DFT results

crystal; symmetry; case; functional; remark; result
pristine m-HfO2(-111); -; ordered monolayer of the thiol C6H6S (R-SH → RS* + H*, R = phenyl, H* on a surface anion), surface density 2.29 molecules per nm², 1 in each cell; optB88-vdW on rev-vdW-DF2 geometries; not checked against measurements; SAM formation energy per molecule vs the unfunctionalized surface and gas-phase precursor (negative if exothermic) -2.15 eV
Pt; Fm-3m, cubic; one boron atom captured by a single vacancy, vacancies in thermal equilibrium, B2H6 and H2 partial pressures of 1 bar each, neglecting compound formation; RPBE on rescaled r2SCAN geometries; "not checked against measurements; run without spin, though r2SCAN would give the crystal moments; beyond the dilute limit, so only a formal value"; "log10 of the boron solubility (atoms per host atom) at 100 °C 7.0; log10 of the boron solubility (atoms per host atom) at 400 °C 6.6; log10 of the boron solubility (atoms per host atom) at 800 °C 6.5"